DFT results

DFT-r2SCAN run on IrWO5 (Amm2), N substituting for O (next to 2 W), 10% N finished: density of states within about 0.4 eV of the Fermi level = 0.193 states/eV per atom
DFT-r2SCAN run on orthorhombic Lu2TlF7 (lutetium thallium fluoride) (Cmmm), (100) facet, 10.3 Å thick film finished: electron affinity = 2.28 eV
DFT-HSE06 run on rhombohedral intermetallic Sc4RhInGa2 (R-3m) finished: theoretical band gap = 0.00 eV
DFT-PBEsol run on monoclinic sodium trithiocarbonate (Na2CS3) (C2/c), neutral lithium in an interstitial position, pure-element reservoirs, 36-atom supercell finished: formation energy = -0.73 eV
DFT-PBEsol run on hexagonal intermetallic Ti2PtNiAl2 (P-6m2), (11-20) facet, 8.7 Å thick film finished: density of states within about 0.2 eV of the Fermi level = 0.976 states/eV per atom
DFT-r2SCAN run on cubic intermetallic Ti7VMo4Co4 (Fd-3m), dopants far apart finished: density of states within about 0.4 eV of the Fermi level = 0.783 states/eV per atom
DFT-r2SCAN run on monoclinic Y2ScH3I6 (Cm) (remark: doubtful) finished: mean electron effective mass = 1.73 m_e
DFT-PBEsol run on hexagonal intermetallic PtAg5 (P-62m), (10-10) facet, 8.5 Å thick film finished: density of states within about 0.2 eV of the Fermi level = 0.327 states/eV per atom
MACE-MPA-0 (machine-learned potential) run on SrLaCu2Sb2 (P-3m1) finished: bulk modulus = 52 GPa
DFT-PBEsol run on trigonal ScGa2Al3N6 (scandium gallium aluminum nitride) (P3m1), sulfur-for-nitrogen substitution (site 4 of 6), on 1 of 18 sublattice sites (remark: doubtful: the moment doesn't fit the electron count, so bands are partly filled on this k-mesh) finished: theoretical widest gap near the Fermi level = 2.383 eV, theoretical gap between filled and empty levels = 0.000 eV
DFT-r2SCAN run on NbVO5 (Pnma), In substituting for V, 1 in 4 finished: lattice constant a = 12.18 Å, lattice constant b = 5.594 Å, lattice constant c = 7.105 Å, mean distance from the doped site to its 4 nearest neighbours = 1.998 Å, change in volume per atom = 4.843 %
SevenNet-0 (machine-learned potential) run on LaY5As6 (C2/m) (remark: without LO-TO splitting) finished: highest zone-center phonon frequency = 177 cm-1
optPBE-vdW run on orthorhombic intermetallic Ru3CuAl4 (Pmmm), neutral aluminum antisite on the ruthenium site (8-fold site), 32-site supercell finished: density of states within about 0.4 eV of the Fermi level = 0.318 states/eV per atom
HSE06+D3 run on monoclinic NaTaBr6 (sodium tantalum bromide) (C2/m), two-dimensional crystal, 1-layer slab finished: cleavage energy = 0.14 J/m2
DFT-PBEsol run on Mn4GaAl5 (C2/m), (100) surface, 11.8 Å film finished: surface energy = 2.12 J/m2
HSEsol run on MoAl (Fd-3m) (remark: doubtful: the average over energy may be far from the value at the Fermi level itself, and can even change the other way) finished: density of states within about 0.4 eV of the Fermi level = 0.246 states/eV per atom
HSE12 run on monoclinic ScGe2Sb3Te8 (Cm), two-dimensional crystal, 1-layer slab (remark: doubtful) finished: ionization energy = 4.72 eV
DFT-PBEsol run on tetragonal Ta3CrC4 (tantalum chromium carbide) (P4/mmm), iron-for-chromium substitution, on 1 of 4 sublattice sites finished: lattice constant a = 3.108 Å, lattice constant c = 8.693 Å, mean distance from the doped site to its 6 nearest neighbours = 2.174 Å, change in volume per atom = -0.022 %
DFT-PBEsol run on cubic intermetallic LaYRuPd (F-43m) finished: volume = 21.1 Å³/atom
DFT-r2SCAN run on monoclinic intermetallic Ta4Ti3VFe4 (P2/m) (remark: doubtful) finished: net magnetic moment = 0.38 μB/atom
DFT-r2SCAN run on monoclinic Ga2Ge2O7 (C2/c) finished: mean distance from Ga to its 5 nearest neighbours = 1.924 Å
SevenNet-0 (machine-learned potential) run on tetragonal LaAgCuGe2 (lanthanum silver copper germanide) (I-4m2) finished: shear modulus (Hill average) = 25.16 GPa, Young's modulus (Hill average) = 68.60 GPa, elastic constant C11 = 112.9 GPa, elastic constant C12 = 60.63 GPa, elastic constant C13 = 71.60 GPa, elastic constant C33 = 122.1 GPa
PET-OMAD-S (machine-learned potential) run on Cd2SSe (P3m1), (11-20) surface, 6.3 Å film finished: surface energy = 0.35 J/m2
HISS run on Rh4CoAl5 (P4/mmm) finished: theoretical band gap = 0.00 eV